rev-vdW-DF2//r²SCAN+rVV10 gives the reaction O-W(NtBu)2(NMe2)* + H2O + H2O → O-W(NtBu)2(OH)* + HNMe2 + H2O (co-reactant's ligand exchange; following O-H* + W(NtBu)2(NMe2)2 → O-W(NtBu)2(NMe2)* + HNMe2; the grafted W is bonded to one O of the surface) on low-cristobalite SiO2(101) carrying 4.9 single (Q³) SiOH groups per 100 Å² (1.63 nm² supercell) (remark: r2SCAN+rVV10 missed its lab check on barriers) an activation barrier (from the adsorbed state) of 0.29 eV, a transition-state energy (relative to the separated reactants) of -0.26 eV, a reverse barrier (from the adsorbed products) of 1.00 eV and an overall barrier (largest rise from any state to a later one, desorption included) of 1.41 eV.